Zn$_{3}$LiPd$_{2}$Y$_{6}$ (No. 107) by r²SCAN+SOC → density of electronic states g(E) within roughly 0.4 eV on either side of the Fermi level 0.665 states/eV per atom
Pt3SSe5 (P3m1) by rVV10 → average volume per atom 21.3 Å3/atom
GeBi$_{2}$Se$_{4}$ (No. 166) by GFN1-xTB (tight binding) → elastic stiffness constant C$_{44}$ 23.23 GPa, Poisson's ratio (Voigt–Reuss–Hill average) 0.330
Pd$_{4}$Mo (No. 87), (001) plane strained biaxially by +1% by HSE06 hybrid DFT (remark: without LO-TO splitting) → ω$_{max}$(Γ) 216 1/cm
TaReMoP3 (Cm) by r2SCAN meta-GGA → average volume per atom 14.7 Å3/atom
TiYPO (No. 129), keeping the YRuPO lattice by DFT (PBEsol) → density of electronic states g(E) within roughly 0.2 eV on either side of the Fermi level 0.418 states/eV per atom
TlNa$_{2}$KBrCl$_{3}$ (No. 6) by r2SCAN meta-GGA → theoretical smallest valence-to-conduction band gap at the same k-point 4.196 eV
Rh$_{2}$MgSi (No. 225) by HSE06 hybrid DFT → average volume per atom 13.1 Å3/atom
CuBaAs (No. 187), keeping the BaCuP lattice by r2SCAN meta-GGA → mean distance to the closest neighbouring atom 2.719 Å, average distance from the As site to its 3 nearest neighbors 2.411 Å
SrYCuSe3 (Cmcm) by HSE06 hybrid DFT → average volume per atom 24.6 Å3/atom
ZnMoN2 (P63mc) by RPA@r²SCAN (remark: doubtful: it includes the strain energy of another functional's geometry) → enthalpy of formation -0.32 eV atom⁻¹
PdNiRh$_{4}$La$_{2}$B$_{2}$ (No. 139) by LAK (remark: doubtful: it includes the strain energy of another functional's geometry) → enthalpy of formation -0.65 eV atom⁻¹
P2S3 (Pnma) by PET-OMat-S+D3(BJ) (machine-learned potential) (remark: without LO-TO splitting) → ω$_{max}$(Γ) 521 1/cm
In$_{4}$SOTe$_{4}$ (No. 44) by r2SCAN meta-GGA (remark: doubtful) → hole eff. mass (directional harmonic avg.) 0.280 m_0
TaCsOBrF$_{3}$ (No. 1) by SevenNet-l3i5+D3(BJ) (machine-learned potential) → lowest q = 0 optical phonon frequency ν$_{opt}$ (minus sign if imaginary) 47.21 1/cm
ZnAgAuHf (No. 216) by optB86b-vdW → density of electronic states g(E) within roughly 0.2 eV on either side of the Fermi level 0.370 states/eV per atom, average band velocity magnitude at E$_{F}$ 6.291 10⁵ m/s
Al$_{2}$In$_{3}$P$_{2}$Sb$_{3}$ (No. 160), keeping the In$_{3}$Ga$_{2}$P$_{2}$Sb$_{3}$ lattice by PET-OMAD-S (machine-learned potential) → lowest q = 0 optical phonon frequency ν$_{opt}$ (minus sign if imaginary) 25.00 1/cm
In2Ga2AlAs5 (I-4m2) by r2SCAN meta-GGA → K$_{0}$ 67 GPa
KScF$_{4}$ (No. 123) by DFT (PBEsol) (remark: doubtful) → hole eff. mass (directional harmonic avg.) 2.192 m_0
Pt$_{3}$Ti (No. 139) by r²SCAN-L → density of electronic states g(E) within roughly 0.2 eV on either side of the Fermi level 0.577 states/eV per atom, average band velocity magnitude at E$_{F}$ 3.429 10⁵ m/s
MoCrTi (No. 74) by HSE06 hybrid DFT → average volume per atom 14.8 Å3/atom
Ca$_{8}$BaAs$_{6}$ (No. 148) by DFT (PBEsol) (remark: without LO-TO splitting) → ω$_{max}$(Γ) 232 1/cm
Ga4Se3S5 (P1) by DFT (PBEsol) → lowest q = 0 optical phonon frequency ν$_{opt}$ (minus sign if imaginary) 51.03 1/cm
SnVS$_{3}$Se (No. 6) by DFT-LDA (remark: doubtful: it relaxed to a cell whose proportions differ from the given one's by over 8%) → magnetic moment per atom 0.00 μB/atom